Computed values

Task: estimate the r2SCANh result for orthorhombic PbMg2MoO6 (Cmcm).
Answer: calculated direct gap Eg^dir 2.87 eV, calculated band gap including spin-orbit coupling 2.85 eV, ρ 5.25 g/cm³ and ΔE vs. competing phases 83 meV/atom

Q: What does r2SCAN give for Ca2AlSbO6 (P21/c)?
A: The magnetic moment is 0.00 Bohr magnetons per atom.